amorphous GaZnO_x (Ga/Zn = 5/1), Ga atom (bonded to 4 O; 2.46 Å from the defect) at interstitial H (charge +1; as a hydroxyl; nearest metals Ga at 2.4 Å, Ga at 2.5 Å, Ga at 2.5 Å, Zn at 3.0 Å and Ga at 3.1 Å); HSE06 on r2SCAN geometries (remark: such values missed their lab check; a learned potential made the glass); quadrupole interaction constant C_Q of the ⁷¹Ga nucleus: 14.2 MHz
amorphous GaZnO_x (Ga/Zn = 2/1), Ga atom (bonded to 4 O; 3.86 Å from the defect) at interstitial H (charge -1; as a hydroxyl; nearest metals Zn at 2.3 Å, Ga at 2.4 Å, Zn at 2.9 Å, Ga at 2.9 Å and Ga at 3.1 Å); LAK on r2SCAN geometries (remark: such values missed their lab check; a learned potential made the glass; metals trap two of the electrons; includes a lasting rearrangement of the glass; the sign means little, as η is near 1); quadrupole interaction constant C_Q of the ⁷¹Ga nucleus: 14.9 MHz